* C₃₂H₂₆O₈ in P-1: r2SCAN+rVV10 E(VB) − E(VB−1) 0.16 eV
* NaTlPtO₄ in Imma: r2SCAN E(VB) − E(VB−1) 0.00 eV
* YSiO in R-3m: r2SCAN E(VB) − E(VB−1) 0.74 eV
* Ba3P4O13 in P1: r2SCAN E(VB) − E(VB−1) 0.09 eV
* LaPa₃N₆ in P2₁/m: r2SCAN E(VB) − E(VB−1) 0.00 eV
* Pb7TeO13 in R3m: r2SCAN E(VB) − E(VB−1) 0.03 eV
* Rb₃H₆TeO₆Cl₃ in R-3c: r2SCAN E(VB) − E(VB−1) 0.00 eV
* Ca₂YAgSe₄ in P2/m: r2SCAN+rVV10 E(VB) − E(VB−1) 0.25 eV
* C₆H₉NO₃ in Pca2₁: r2SCAN+rVV10 E(VB) − E(VB−1) 0.02 eV
* LiZnGaF6 in P42nm: r2SCAN E(VB) − E(VB−1) 0.00 eV
* LiScIrSb in F-43m: r2SCAN E(VB) − E(VB−1) 0.24 eV
* PtP₂S₆ in R3: r2SCAN+rVV10 E(VB) − E(VB−1) 0.01 eV
* LaSc₃Se₆ in P2₁/m: r2SCAN E(VB) − E(VB−1) 0.38 eV
* W₃Te₄Se₂ in P-6m2: r2SCAN+rVV10 E(VB) − E(VB−1) 0.04 eV
* C₁₂H₁₄MoO₃Si in P-1: r2SCAN+rVV10 E(VB) − E(VB−1) 0.00 eV
* Zr₃N₄ in Pnma: r2SCAN E(VB) − E(VB−1) 0.17 eV
* P4S3 in Pnma: r2SCAN+rVV10 E(VB) − E(VB−1) 0.00 eV
* ordered GaSe₀.₇₅S₀.₂₅ in P6₃mc: r2SCAN+rVV10 E(VB) − E(VB−1) 0.31 eV
* Ge2ON2 in Cmc21: r2SCAN E(VB) − E(VB−1) 0.00 eV
* KYTeS in R3m: r2SCAN+rVV10 E(VB) − E(VB−1) 0.00 eV
* Fr₃H₂Br in P-3m1: r2SCAN+rVV10 E(VB) − E(VB−1) 0.48 eV
* Pb2HfS4 in Pbam: r2SCAN+rVV10 E(VB) − E(VB−1) 0.39 eV
* KNa₂InF₆ in R3: r2SCAN E(VB) − E(VB−1) 0.00 eV
* PbCu₂O₂ in C2/c: r2SCAN E(VB) − E(VB−1) 0.20 eV